Computed values

## NbSeBr$_2$ (C2)
HSE06+D3 results
atomic volume: 28.0 A^3/atom

## potassium monoxide (K$_2$O) (R-3m)
r²SCAN+D3(BJ) results
formation energy per atom: -1.19 eV per atom
lab value: K2O (cubic, Fm-3m): formation enthalpy -363 kJ/mol

## PbAg2C2O6 (P-3)
rev-vdW-DF2 results
remark: doubtful
hole effective mass m$_h$* harmonically averaged over directions: 3.831 mₑ

## NbCrPt$_6$ (P4/mmm)
SevenNet-l3i5 (machine-learned potential) results
atomic volume: 15.7 A^3/atom